First-principles data

Q: What does r2SCAN meta-GGA give for a Zn atom (bonded to 5 O; to 4 O without the defect; 2.39 Å from the defect) at interstitial H (charge +1; as a hydroxyl; nearest metals Zn at 2.3 Å, Zn at 2.4 Å, Ga at 2.5 Å, Ga at 2.8 Å and In at 3.2 Å) in a-InGaZnO4 (cooling rate 270 K/ps) (remark: not checked against measurements; a learned potential made the glass; without the cell's charged background, about 0.2 eV higher per unit of positive charge; with the core hole its sign may differ)?
A: The ΔE_B(Zn 1s, initial state) with respect to the pristine-film Zn average is -0.06 eV and the Zn 1s binding energy shift in the initial-state approximation, relative to the same atom without the defect is 0.22 eV.